First-principles data

MnFeNi (No. 8), -1.5% uniaxial strain along [010]
functional: DFT-PBE
a-axis lattice constant: 4.349 Å
b: 2.464 Å
unit-cell edge length c: 6.108 Å
D_calc: 8.602 g/cm^3
⟨d_NN⟩: 2.438 Å
minimum first-shell distance around Fe: 2.426 Å

Cu4C2N3F3 (P-62m)
functional: r²SCAN+D4
remark: doubtful
DOS within ~0.4 eV of E_F: 0.502 states/eV per atom

Ta3SbO10 (No. 25)
functional: HSE06@PBE
calculated direct band gap: 3.472 eV

HfZrO4 (HZO) (No. 7), -0.5% biaxial strain in the (001) plane
functional: DFT-r2SCAN
V/N: 11.1 Å³ per atom

PtSTe (No. 216)
functional: HSE06@PBE
calculated bandgap energy: 1.04 eV

purple plague (AuAl2) (No. 225), on the lattice of AuGa2
functional: PET-OMat-S (machine-learned potential)
VRH shear modulus G: 7.48 GPa
isotropic Young's modulus in the Voigt–Reuss–Hill (VRH) scheme: 21.71 GPa
elastic modulus C11: 77.84 GPa
elastic modulus C12: 73.45 GPa
elastic modulus C44: 15.89 GPa
VRH Poisson's ratio: 0.452

Mo2S3 (molybdenum sesquisulfide) (No. 11), +2.4% biaxial strain in the (100) plane
functional: DFT-PBE
maximum first-shell Mo–neighbour separation r_max: 2.841 Å
ε_⊥ (normal to the (100) plane): -1.510 %

KSnO3 (P4mm), +3.6% shear strain between [100] and [001]
functional: DFT-PBE
DOS within ~0.2 eV of E_F: 0.985 states/eV per atom
ΔE vs. the undeformed cell: 1.363 meV per atom
shear component of the stress tensor: 0.698 GPa